Task: estimate the r2SCAN meta-GGA result for LaMg5Rh2 (Immm).
Answer: reflectance (λ = 450 nm) 54 %, reflectance (λ = 550 nm) 60 %, reflectance (λ = 633 nm) 67 % and reflectance (λ = 650 nm) 69 %